Crystal & Space group & Functional & Shear modulus (Hill average) [GPa] & Young's modulus (Hill average) [GPa] & Elastic constant C11 [GPa] & Elastic constant C12 [GPa] & Elastic constant C13 [GPa] & Elastic constant C33 [GPa] \\
\hline
Bi$_5$Sb$_3$ & R3m & MACE-MPA-0 (machine-learned potential) & 10.78 & 29.09 & 58.62 & 23.17 & 26.56 & 32.46 \\